Calculated properties

BaMg2P2 (I4/mmm), neutral V_Ba, vs. pure elements, 45 atoms/cell / r2SCAN+SOC / formation energy: 5.07 eV
Sr2ZnGeN (P-1), neutral V_Zn, vs. pure elements, 30 atoms/cell / PET-MAD-S 1.6 (machine-learned potential) / formation energy: -0.07 eV
CdHg4Te5 (I-4), neutral Te interstitial, 30-atom cell, from the pure elements / SevenNet-0 (machine-learned potential) / formation energy: 0.79 eV
Hf2Pt9Bi (P4/mmm), neutral Hf_Pt (site 3 of 4), vs. pure elements, 24 atoms/cell / MACE-MPA-0 (machine-learned potential) / formation energy: 0.69 eV